[DFT-r2SCAN] amorphous InGaZnO4 (a-InGaZnO4), Zn atom (bonded to 4 O; 2.61 Å from the defect) at interstitial H (charge -1; as a hydroxyl; nearest metals Zn at 2.4 Å, Zn at 2.5 Å, Zn at 2.6 Å, In at 2.6 Å and Ga at 2.8 Å) (remark: such values missed their lab check; a learned potential made the glass; it may ionize in a larger cell; metals trap two of the electrons, and in HSE06 such forms are almost never as stable as charge +1): C_Q(⁶⁷Zn) = 22.1 MHz, EFG asymmetry parameter η = 0.64